According to DFT-PBEsol, Fe2 Ti3 Zn1 in P4/mmm, tetragonal has a density of states within about 0.2 eV of the Fermi energy of 0.505 states/eV per atom, a G<sub>H</sub> of 77.89 GPa, a polycrystalline Young's modulus (Hill) of 203.3 GPa, a C11 of 315.9 GPa, a C12 of 98.40 GPa and a C13 of 128.2 GPa.
According to DFT-r2SCAN, SrRh2Zn in R-3m has a density of states within about 0.2 eV of the Fermi energy of 0.682 states/eV per atom, a mean magnitude of the group velocity on the Fermi surface of 2.484 10⁵ m/s, an orientationally averaged unscreened plasma frequency of 2.537 eV, a bare in-plane plasma frequency ω<sub>p</sub>,ab of 2.985 eV, an unscreened plasma frequency along c of 1.219 eV and a directionally averaged resistivity–mean free path product of 24.12 10⁻¹⁶ Ω m².
According to MS2, Al1 N1 Ti1 V1 in P-6m2, hexagonal has a density of states within about 0.2 eV of the Fermi energy of 0.629 states/eV per atom.
According to DFT-r2SCAN, Cu1 Sr2 in Fm-3m, cubic (remark: doubtful: the average over energy may be far from the value at the Fermi level itself, and can even change the other way) has a density of states within about 0.2 eV of the Fermi energy of 1.044 states/eV per atom.
At the DFT-PBEsol level, Al4 N3 P1 in P3m1, trigonal (under 6 GPa pressure) shows a density of states within about 0.2 eV of the Fermi energy of 0.098 states/eV per atom.
According to vdW-DF-C09, Ba1 Cu1 Ga1 in P4/nmm, tetragonal has a density of states within about 0.2 eV of the Fermi energy of 0.771 states/eV per atom.
At the PBEsol+D3(BJ)-ATM level, ZnRh2In in Fm-3m (on the lattice of LiRh2In) shows a density of states within about 0.2 eV of the Fermi energy of 0.303 states/eV per atom.
According to LAK, Mo5 W2 Zr1 in I4/mmm, tetragonal has a density of states within about 0.2 eV of the Fermi energy of 0.492 states/eV per atom.
According to vdW-DF-C09, Na2NiZnO4 in P2/m (+2.4% uniaxial strain along [100], other dimensions held) has a density of states within about 0.2 eV of the Fermi energy of 0.306 states/eV per atom.
At the HISS level, B2 PdAl ((001)-plane biaxial strain: -1.2%) shows a density of states within about 0.2 eV of the Fermi energy of 0.243 states/eV per atom and a mean magnitude of the group velocity on the Fermi surface of 13.46 10⁵ m/s.
According to rev-vdW-DF2, Pt1 Si2 Zr6 in P-62m, hexagonal has a density of states within about 0.2 eV of the Fermi energy of 1.021 states/eV per atom.
According to DFT (LDA), Co1 Ge1 in Pnma, orthorhombic ((010)-plane biaxial strain: -3%) has a density of states within about 0.2 eV of the Fermi energy of 0.828 states/eV per atom.
According to r²SCAN+SOC, Al1 Ba1 Cd1 in I4/mmm, tetragonal has a density of states within about 0.2 eV of the Fermi energy of 0.611 states/eV per atom.
At the DFT (LDA) level, Al1 Ca2 Ir2 Si1 in P4mm, tetragonal shows a density of states within about 0.2 eV of the Fermi energy of 0.473 states/eV per atom.
At the WC level, Ge2 W1 in I4/mmm, tetragonal shows a density of states within about 0.2 eV of the Fermi energy of 0.277 states/eV per atom and a mean magnitude of the group velocity on the Fermi surface of 4.563 10⁵ m/s.
According to optB86b-vdW, Ag4 Al1 Ti1 in Cmmm, orthorhombic has a density of states within about 0.2 eV of the Fermi energy of 0.409 states/eV per atom.